DFT results

Tl2Se5 in C2/m
functional: HSEsol
net magnetic moment: 0.00 μB per atom

Aurivillius-phase CaBi2Ta2O9 in Cmc2_1
functional: r2SCAN+rVV10
net magnetic moment: 0.00 μB per atom